Calculated properties

[rev-vdW-DF2] reaction Ru(tmm)* → Ru* + tmm* on Ru(10-11), tmm: trimethylenemethane (remark: an earlier saddle may be higher): Ru-C distance in the transition state (breaking bond) = 2.90 Å, magnitude of the transition state's imaginary frequency (rigid slab) = 43 cm-1, net Bader charge on the adsorbate in the transition state = -0.52 e, zero-point correction to the forward barrier = 0.00 eV